Calculated properties

LAK on r2SCAN geometries run on InGaZnO₄ in the amorphous state, Ga atom (bonded to 5 O; 2.51 Å from the defect) at interstitial H (charge -1; as a hydroxyl; nearest metals Ga at 2.5 Å, Ga at 2.5 Å, Zn at 2.6 Å, Zn at 3.0 Å and In at 3.3 Å) (remark: such values missed their lab check; a learned potential made the glass; it may ionize in a larger cell; metals trap two of the electrons, and in HSE06 such forms are almost never as stable as charge +1; includes a lasting rearrangement of the glass) finished: C_Q(⁷¹Ga) = -11.8 MHz